Crystal	Case	Method	Remark	Result
AlN(101̄0) passivated with one NH₂ group on every outermost Al and one H atom on every outermost N	band of the N-H stretch of weakly hydrogen-bonded NH bonded to three Al (2 modes per cell) at the reacting site before the step N-H* + SiMe3(NMe2) → N-SiMe3* + HNMe2, lateral cell size 0.9 nm²	DFT-PBEsol	not checked against measurements	IR intensity per cell from the dynamic dipole normal to the surface 46 km/mol
hydrogen-terminated silicon (100)-(2×1) with one hydrogen atom at each end of every dimer	band of the symmetric C-H stretch of CH3 bonded to C (one mode per cell) at the reacting site after the step Si-H* + Si(nPr)(OMe)3 → Si-Si(nPr)(OMe)2* + MeOH, lateral cell size 1.2 nm²	DFT-PBEsol	not checked against measurements; the product may have lower forms	IR intensity per cell from the dynamic dipole normal to the surface 11 km/mol
NH₂/NH-terminated β-Si₃N₄(0001) (6.0 NH₂ nm⁻², 6.0 NH nm⁻²)	band of the wag of NH2 bonded to Hf and Si (one mode per cell) at the reacting site after the step N-H* + Hf(NMe2)4 → N-Hf(NMe2)3* + HNMe2, lateral cell size 1.5 nm²	rev-vdW-DF2	not checked against measurements; the product may have lower forms	IR intensity per cell from the dynamic dipole normal to the surface 30 km/mol
GaN(0001) slab with its topmost Ga atoms present as 75% Ga–NH₂ and 25% Ga–NH₃	band of the antisymmetric deformation of NH3 bonded to Ga (mixed with the scissor of NH2 bonded to Ga; 6 modes per cell), lateral cell size 1.0 nm²	rev-vdW-DF2	not checked against measurements; the slab has an unscreened polarization field	IR intensity per cell from the dynamic dipole normal to the surface 3.2 km/mol
amorphous SiO₂ with a surface OH density of 4.1 nm⁻²	band of the bend of OH bonded to Si (2 modes per cell) at the reacting site after the step O-H* + Si(nPr)(OMe)3 → O-Si(nPr)(OMe)2* + MeOH, lateral cell size 1.5 nm²	DFT-PBEsol	not checked against measurements; one small patch, and a learned potential made the glass; the product may have lower forms; rough, from few k-points	per-cell infrared absorption intensity summed over x and y in the surface plane 300 km/mol
hydroxyl-covered (0001) face of alpha-Al₂O₃ with 15.3 bridged OH groups/nm²	band of the Al-O stretch of OH bonded to two Al (mixed with the motion of the slab's own bonds; one mode per cell) at the reacting site before the step O-HfCl3* + H2O → O-HfCl2(OH)* + HCl (earlier: HfCl4 binds at O-H and loses Cl as HCl), lateral cell size 1.4 nm²	r²SCAN+rVV10	not checked against measurements; less sure, as it couples to atoms that were held	IR intensity per cell from the dynamic dipole normal to the surface 6.5 km/mol
hydroxylated monoclinic HfO₂(1̄11) slab carrying 2.3 bridging and 2.3 terminal OH groups per square nanometer	band of the bend of OH bonded to two Hf (the 3rd highest in wavenumber of 5 such; one mode per cell) at the reacting site after the step (O)2HfCl2* + H2O → (O)2HfCl(OH)* + HCl (earlier: HfCl4 binds at O-H and loses Cl as HCl, then the grafted group loses Cl as HCl to another O-H), lateral cell size 1.3 nm²	DFT-PBEsol	not checked against measurements; the product may have lower forms; rough, from few k-points	per-cell infrared absorption intensity summed over x and y in the surface plane 71 km/mol